Computed values

When GaCrF5 (C2/c) is calculated with r2SCAN+U, the electrons per atom (filled shells, Ga 4s) is 0.4, the band centre from the valence band top (filled shells, Ga 4s) is -9.65 eV, the electrons per atom (filled shells, Ga 4p) is 0.5, the band centre from the valence band top (filled shells, Ga 4p) is -7.36 eV, the electrons per atom (filled shells, Cr 3d) is 4.3 and the band centre from the valence band top (filled shells, Cr 3d) is -1.32 eV.
We ran r2SCAN meta-GGA on Ti3Au2Al3 (Pmmm) and found that its electrons per atom (filled shells, Ti 3d) is 3.0, its band centre from the Fermi level (filled shells, Ti 3d) is -1.73 eV, its electrons per atom (filled shells, Au 5d) is 9.5, its band centre from the Fermi level (filled shells, Au 5d) is -5.74 eV, its electrons per atom (filled shells, Al 3p) is 2.5 and its band centre from the Fermi level (filled shells, Al 3p) is -3.59 eV.
We ran r2SCAN meta-GGA on U3Ni2P4 (C2/m) and found that its electrons per atom (filled shells, U 6d) is 2.7, its electrons per atom (filled shells, U 5f) is 3.0, its band centre from the Fermi level (filled shells, U 5f) is -0.71 eV, its electrons per atom (filled shells, Ni 3d) is 8.8, its band centre from the Fermi level (filled shells, Ni 3d) is -2.18 eV and its electrons per atom (filled shells, P 3p) is 3.5.
We ran r2SCAN+rVV10 on RbZnSbBr6 (P312) and found that its electrons per atom (filled shells, Sb 5p) is 2.1, its electrons per atom (filled shells, Br 4p) is 5.5 and its band centre from the valence band top (filled shells, Br 4p) is -1.90 eV.
We ran r2SCAN meta-GGA on Pd2PtCu2Au2 (C2/m) and found that its electrons per atom (filled shells, Pd 4d) is 9.4, its band centre from the Fermi level (filled shells, Pd 4d) is -2.59 eV, its electrons per atom (filled shells, Pt 5d) is 9.1, its band centre from the Fermi level (filled shells, Pt 5d) is -2.78 eV, its electrons per atom (filled shells, Cu 3d) is 9.8 and its band centre from the Fermi level (filled shells, Cu 3d) is -2.19 eV.
When TlRhUSe3 (Cmcm) is calculated with r2SCAN+rVV10, the electrons per atom (filled shells, Tl 6s) is 1.9, the band centre from the Fermi level (filled shells, Tl 6s) is -5.01 eV, the electrons per atom (filled shells, Tl 6p) is 1.0, the electrons per atom (filled shells, Rh 4d) is 8.1, the band centre from the Fermi level (filled shells, Rh 4d) is -2.40 eV and the electrons per atom (filled shells, U 6d) is 2.8.
When Ba3HfIr2O9 (P63/mmc) is calculated with r2SCAN meta-GGA, the electrons per atom (filled shells, O 2p) is 5.0 and the band centre from the Fermi level (filled shells, O 2p) is -3.95 eV.
We ran r2SCAN meta-GGA on Sr3Pt2Cu4 (C2/m) and found that its electrons per atom (filled shells, Pt 5d) is 9.5, its band centre from the Fermi level (filled shells, Pt 5d) is -2.87 eV, its electrons per atom (filled shells, Cu 3d) is 9.8 and its band centre from the Fermi level (filled shells, Cu 3d) is -2.75 eV.
We ran r2SCAN meta-GGA on Sc6Sb3As2Te (C2/m) and found that its electrons per atom (filled shells, As 4s) is 1.6, its band centre from the Fermi level (filled shells, As 4s) is -11.24 eV, its electrons per atom (filled shells, As 4p) is 4.1, its band centre from the Fermi level (filled shells, As 4p) is -3.12 eV, its electrons per atom (filled shells, Te 5s) is 1.7 and its band centre from the Fermi level (filled shells, Te 5s) is -12.64 eV.
We ran r2SCAN meta-GGA on MgIrZnSi (P-6m2) and found that its electrons per atom (filled shells, Ir 5d) is 8.4, its band centre from the Fermi level (filled shells, Ir 5d) is -3.40 eV, its electrons per atom (filled shells, Zn 3d) is 10, its band centre from the Fermi level (filled shells, Zn 3d) is -7.49 eV, its electrons per atom (filled shells, Si 3p) is 3.3 and its band centre from the Fermi level (filled shells, Si 3p) is -4.02 eV.
When NaUI6 (C2) is calculated with r2SCAN+U, the electrons per atom (filled shells, U 6d) is 2.7, the electrons per atom (filled shells, U 5f) is 2.8, the band centre from the valence band top (filled shells, U 5f) is -1.04 eV, the electrons per atom (filled shells, I 5p) is 5.2 and the band centre from the valence band top (filled shells, I 5p) is -1.30 eV.
We ran r2SCAN meta-GGA on La3ZnAl (Cmcm) and found that its electrons per atom (filled shells, Al 3p) is 2.1 and its band centre from the Fermi level (filled shells, Al 3p) is -1.39 eV.
We ran r2SCAN+U on Ca2NiPaO6 (C2/m) and found that its electrons per atom (filled shells, O 2p) is 4.9 and its band centre from the valence band top (filled shells, O 2p) is -2.41 eV.
When K2Cr2AsSe6 (C2/m) is calculated with r2SCAN+rVV10, the electrons per atom (filled shells, K 3p) is 6.0, the band centre from the valence band top (filled shells, K 3p) is -14.20 eV, the electrons per atom (filled shells, Cr 3d) is 4.7, the band centre from the valence band top (filled shells, Cr 3d) is -2.08 eV, the electrons per atom (filled shells, As 4s) is 1.8 and the band centre from the valence band top (filled shells, As 4s) is -10.64 eV.
We ran r2SCAN meta-GGA on BaAu4In (C2/m) and found that its electrons per atom (filled shells, In 5p) is 2.4 and its band centre from the Fermi level (filled shells, In 5p) is -3.40 eV.
We ran r2SCAN meta-GGA on TiCr5 (Cmmm) and found that its electrons per atom (filled shells, Ti 3d) is 2.9, its band centre from the Fermi level (filled shells, Ti 3d) is -1.75 eV, its electrons per atom (filled shells, Cr 3d) is 5.1 and its band centre from the Fermi level (filled shells, Cr 3d) is -2.14 eV.
We ran r2SCAN meta-GGA on BaCeTcN4 (P21/m) and found that its electrons per atom (filled shells, Tc 4d) is 4.5, its band centre from the valence band top (filled shells, Tc 4d) is -5.89 eV, its electrons per atom (filled shells, N 2p) is 4.0 and its band centre from the valence band top (filled shells, N 2p) is -3.85 eV.
We ran r2SCAN meta-GGA on NaAgGeF6 (P-31c) and found that its electrons per atom (filled shells, F 2p) is 5.6 and its band centre from the valence band top (filled shells, F 2p) is -4.10 eV.
We ran r2SCAN meta-GGA on AuInAl (P4/nmm) and found that its electrons per atom (filled shells, Au 5d) is 9.5, its band centre from the Fermi level (filled shells, Au 5d) is -5.92 eV, its electrons per atom (filled shells, In 5s) is 1.1, its band centre from the Fermi level (filled shells, In 5s) is -5.90 eV, its electrons per atom (filled shells, In 5p) is 2.1 and its band centre from the Fermi level (filled shells, In 5p) is -3.61 eV.
When Hf5In2C3 (R-3m) is calculated with r2SCAN meta-GGA, the electrons per atom (filled shells, Hf 5d) is 2.9, the electrons per atom (filled shells, In 5s) is 1.1, the band centre from the Fermi level (filled shells, In 5s) is -5.43 eV, the electrons per atom (filled shells, In 5p) is 2.3, the band centre from the Fermi level (filled shells, In 5p) is -2.56 eV and the electrons per atom (filled shells, C 2p) is 3.3.
When Ba3TiNb4O15 (Pc) is calculated with r2SCAN meta-GGA, the electrons per atom (filled shells, Ba 5p) is 5.9, the band centre from the valence band top (filled shells, Ba 5p) is -10.60 eV, the electrons per atom (filled shells, Ti 3d) is 2.0, the band centre from the valence band top (filled shells, Ti 3d) is -2.78 eV, the electrons per atom (filled shells, Nb 4d) is 2.5 and the band centre from the valence band top (filled shells, Nb 4d) is -3.76 eV.
We ran r2SCAN meta-GGA on PtAuSb (C2/m) and found that its electrons per atom (filled shells, Pt 5d) is 9.1, its band centre from the Fermi level (filled shells, Pt 5d) is -3.40 eV, its electrons per atom (filled shells, Au 5d) is 9.7, its band centre from the Fermi level (filled shells, Au 5d) is -4.42 eV, its electrons per atom (filled shells, Sb 5s) is 1.8 and its band centre from the Fermi level (filled shells, Sb 5s) is -9.51 eV.
We ran r2SCAN meta-GGA on K7Ta(SO4)6 (R-3) and found that its electrons per atom (filled shells, O 2p) is 4.9 and its band centre from the valence band top (filled shells, O 2p) is -2.61 eV.
We ran r2SCAN+rVV10 on C12H10Br2CdN4S4 (P21212) and found that its electrons per atom (filled shells, H 1s) is 0.6, its band centre from the valence band top (filled shells, H 1s) is -6.75 eV, its electrons per atom (filled shells, S 3p) is 4.1, its band centre from the valence band top (filled shells, S 3p) is -2.78 eV, its electrons per atom (filled shells, Br 4p) is 5.7 and its band centre from the valence band top (filled shells, Br 4p) is -0.98 eV.
We ran r2SCAN+U on Co2Fe3Cr(PO4)6 (R3) and found that its electrons per atom (filled shells, Co 3d) is 7.1, its band centre from the valence band top (filled shells, Co 3d) is -2.63 eV, its electrons per atom (filled shells, Fe 3d) is 5.6, its band centre from the valence band top (filled shells, Fe 3d) is -5.68 eV, its electrons per atom (filled shells, Cr 3d) is 3.9 and its band centre from the valence band top (filled shells, Cr 3d) is -3.67 eV.
We ran r2SCAN meta-GGA on ZrMnNiAl5 (I4mm) and found that its electrons per atom (filled shells, Al 3p) is 2.2 and its band centre from the Fermi level (filled shells, Al 3p) is -3.91 eV.
We ran r2SCAN+rVV10 on C16H15N3O (P21) and found that its electrons per atom (filled shells, N 2p) is 3.2 and its band centre from the valence band top (filled shells, N 2p) is -4.25 eV.
When ScNbSi2 (P2/c) is calculated with r2SCAN meta-GGA, the electrons per atom (filled shells, Sc 3d) is 2.1, the band centre from the Fermi level (filled shells, Sc 3d) is -2.25 eV, the electrons per atom (filled shells, Nb 4d) is 4.5, the band centre from the Fermi level (filled shells, Nb 4d) is -2.53 eV, the electrons per atom (filled shells, Si 3p) is 2.9 and the band centre from the Fermi level (filled shells, Si 3p) is -3.99 eV.
We ran r2SCAN meta-GGA on La3Zn9Al2 (Immm) and found that its electrons per atom (filled shells, La 5d) is 3.0, its band centre from the Fermi level (filled shells, La 5d) is -2.13 eV, its electrons per atom (filled shells, La 4f) is 0.2, its band centre from the Fermi level (filled shells, La 4f) is -1.45 eV, its electrons per atom (filled shells, Zn 3d) is 9.9 and its band centre from the Fermi level (filled shells, Zn 3d) is -7.45 eV.
When CoV5(PO4)6 (P1) is calculated with r2SCAN+U, the electrons per atom (filled shells, Co 3d) is 7.1, the band centre from the valence band top (filled shells, Co 3d) is -2.82 eV, the electrons per atom (filled shells, V 3d) is 3.0, the band centre from the valence band top (filled shells, V 3d) is -3.03 eV, the electrons per atom (filled shells, P 3p) is 1.0 and the band centre from the valence band top (filled shells, P 3p) is -6.98 eV.
We ran r2SCAN meta-GGA on CaLaCu4Si2 (P-6m2) and found that its electrons per atom (filled shells, La 5d) is 2.2, its band centre from the Fermi level (filled shells, La 5d) is -2.12 eV, its electrons per atom (filled shells, La 4f) is 0.2, its band centre from the Fermi level (filled shells, La 4f) is -1.97 eV, its electrons per atom (filled shells, Cu 3d) is 9.7 and its band centre from the Fermi level (filled shells, Cu 3d) is -3.63 eV.
We ran r2SCAN meta-GGA on V4Rh5As5 (I-4) and found that its electrons per atom (filled shells, As 4p) is 3.7 and its band centre from the valence band top (filled shells, As 4p) is -3.56 eV.